Computed values

According to HSE06+BSE, M'-type LuTaO4 (+2% equibiaxial strain in (100)) (remark: doubtful) has an exciton binding energy (lowest direct state) of 1.061 eV, an energy of the first bright exciton of 4.995 eV and a real part of the complex refractive index at 589 nm with excitonic effects of 2.189.
At the DFT (PBEsol) level, Cu8AgAu (P2/m, No. 10) shows a V/N of 12.7 Å^3/atom.
At the DFT (PBEsol) level, CePt (Cmcm) (+1.2% uniaxial strain along [100]) shows a longest Pt bond length in the first coordination shell of 3.166 Å and a mean transverse normal strain of -0.442 %.
According to r2SCAN meta-GGA, WAs (Pnma, No. 62) has a N(E) within ~0.2 eV of EF of 0.416 states/eV per atom, a modulus of rigidity (Hill average) of 87.33 GPa, a Hill-averaged Young's modulus of 227.6 GPa, an isotropic Poisson ratio (VRH) of 0.303, a polycrystalline longitudinal sound velocity of 4.843 km s⁻¹ and a transverse sound velocity vt of the polycrystalline aggregate of 2.576 km s⁻¹.